Computed values

CuZn3 (I4/mmm) was studied in DFT (r2SCAN), where its intrinsic resistivity at 300 K equals 4.0 micro-ohm cm.

Within DFT-PBEsol, TiTaNbC3 (P-3m1) is found to have an intrinsic resistivity at 300 K of 19.9 micro-ohm cm.